DFT results

(11-20) face of 4H-SiC, initially bare, after uptake of 3.7 S per square nanometre, surface area of 1.07 nm² per cell | HSE06//r2SCAN+rVV10 (remark: r2SCAN+rVV10 missed its lab check on level shifts) | vacuum-referenced VBM of the slab's upper half: -5.95 eV | CBM of the slab's upper half vs. vacuum: -3.69 eV
clean (2×2) adatom-reconstructed Si(111) surface, with rest atoms, after uptake of 2.6 I atoms/nm², surface area of 1.53 nm² per cell | HSE06//r2SCAN+rVV10 (remark: a rebuilt layer, which a real surface needn't reach; r2SCAN+rVV10 missed its lab check on level shifts) | vacuum-referenced VBM of the slab's upper half: -5.13 eV | CBM of the slab's upper half vs. vacuum: -4.23 eV
structurally rearranged OH-functionalized amorphous Ta2O5 that has adsorbed 3.1 HCl molecules per square nanometer, surface area of 1.27 nm² per cell | HSE06//r2SCAN+rVV10 (remark: one patch of a glass that a learned potential made; the starting surface has a lower form) | vacuum-referenced VBM of the slab's upper half: -8.26 eV | CBM of the slab's upper half vs. vacuum: -3.93 eV
AlN(0001), with three F for every four top Al atoms, after adsorbing 4.0 HF per nm², 1.00 nm² cell | HSE06//r2SCAN+rVV10 (remark: a rebuilt layer, which a real surface needn't reach; the polar slab has an unscreened field) | vacuum-referenced VBM of the slab's upper half: -8.44 eV
clean amorphous Al2O3 surface after O-to-S exchange at 5.4 sites per nm², surface area of 1.11 nm² per cell | HSE06//r2SCAN+rVV10 (remark: a rebuilt layer, which a real surface needn't reach; one patch of a glass that a learned potential made) | vacuum-referenced VBM of the slab's upper half: -7.41 eV | CBM of the slab's upper half vs. vacuum: -3.73 eV
α-quartz SiO2(10-10) with 7.6 vicinal silanols per nm², after adsorbing 4.6 HF per nm², 1.31 nm² cell | HSE06//r2SCAN+rVV10 | vacuum-referenced VBM of the slab's upper half: -9.35 eV | CBM of the slab's upper half vs. vacuum: -1.51 eV
(111) surface of cubic bixbyite Y2O3, initially clean, following adsorption of 0.5 HBr nm⁻², surface area of 1.94 nm² per cell | HSE06//r2SCAN+rVV10 | vacuum-referenced VBM of the slab's upper half: -6.59 eV | CBM of the slab's upper half vs. vacuum: -1.83 eV
β-Si3N4(10-10) surface bearing 4.5 NH2 and 4.5 NH per nm², with 4.5 HF per nm² adsorbed, surface area of 1.32 nm² per cell | HSE06//r2SCAN+rVV10 | vacuum-referenced VBM of the slab's upper half: -5.46 eV | CBM of the slab's upper half vs. vacuum: -0.66 eV